First-principles data

formula, space group, case, functional, remark, result
ZrTi2N, Cmmm, (100) surface, r²SCAN, "on (100), with the saddle 0.72 eV below the gas", r2SCAN H2O(g) dissociative chemisorption barrier 0.00 eV
CdNb15N16, Fmm2, -, r²SCAN, -, shear modulus 189 GPa; Young's modulus of elasticity 474 GPa
Cu4P3Se4, P-1, -, "an optimally tuned hybrid (PBE-based, with a spin-orbit correction)", -, computed difference between the minimum direct gap and the fundamental gap with the optimally tuned hybrid functional 0.26 eV
tongbaite (Cr3C2), -, "(112) surface, without spin polarization", GGA-PBEsol, -, surface formation energy 3.1 J/m²